Computed values

O trapped at a vacancy of Nb in NbB2 (P6/mmm) was studied in r2SCAN (remark: not checked against measurements; the real crystal is probably full of vacancies, unlike this ideal one), where its log10 of the vacancies per host atom needed to trap half of the O (100 °C) equals -17.8, its log10 of the vacancies per host atom needed to trap half of the O (400 °C) equals -10.2 and its log10 of the vacancies per host atom needed to trap half of the O (800 °C) equals -6.7.
Within PBEsol on rescaled r2SCAN geometries, O trapped at a vacancy of Ti in Ti2CN (I41/amd) (remark: not checked against measurements; the lowest interstitial has a host atom off its site, which may take a high barrier to reach; in the undisturbed crystal it would dissolve less, bind to vacancies much more strongly and perhaps move faster) is found to have a log10 of the vacancies per host atom needed to trap half of the O (100 °C) of -57.8, a log10 of the vacancies per host atom needed to trap half of the O (400 °C) of -32.0 and a log10 of the vacancies per host atom needed to trap half of the O (800 °C) of -20.1.
O trapped at a vacancy of Zr in ZrN (Fm-3m) was studied in r2SCAN+rVV10 on rescaled r2SCAN geometries (remark: not checked against measurements; a site further from the vacancy may bind it more), where its log10 of the vacancies per host atom needed to trap half of the O (100 °C) equals -2.3, its log10 of the vacancies per host atom needed to trap half of the O (400 °C) equals -1.7 and its log10 of the vacancies per host atom needed to trap half of the O (800 °C) equals -1.5.
Oxygen trapped by the vanadium vacancy in divanadium nitride (V2N) (No. 162) was studied in RPBE on rescaled r2SCAN geometries (remark: not checked against measurements), where its log10 of the vacancies per host atom needed to trap half of the O (100 °C) equals -14.8, its log10 of the vacancies per host atom needed to trap half of the O (400 °C) equals -8.4 and its log10 of the vacancies per host atom needed to trap half of the O (800 °C) equals -5.4.
Oxygen trapped by the vanadium vacancy in vanadium disilicide (VSi2) (No. 180) was studied in PBEsol on rescaled r2SCAN geometries (remark: not checked against measurements), where its log10 of the vacancies per host atom needed to trap half of the O (100 °C) equals -25.2, its log10 of the vacancies per host atom needed to trap half of the O (400 °C) equals -14.2 and its log10 of the vacancies per host atom needed to trap half of the O (800 °C) equals -9.1.